Computed values

| Compound | Space group | Case | Method | Remark | Result |
|---|---|---|---|---|---|
| AuF2 | Cmce | - | BEEF-vdW | doubtful: it relaxed to a cell whose proportions differ from the given one's by over 8% | density of states N(E) averaged over approximately EF ± 0.2 eV 0.515 states/eV per atom |
| purple plague (AuAl₂) | - | - | vdW-DF | - | density of states N(E) averaged over approximately EF ± 0.2 eV 0.316 states/eV per atom; average vF 10.99 10⁵ m/s |
| Zr₃IrRh₂Zn₃ | P-62m, #189 | - | r2SCAN | - | density of states N(E) averaged over approximately EF ± 0.2 eV 0.741 states/eV per atom |
| CsCo₂P₂ | I4/mmm, #139 | under uniaxial strain of +1.6% in the [001] direction | revTPSS | - | density of states N(E) averaged over approximately EF ± 0.2 eV 0.455 states/eV per atom |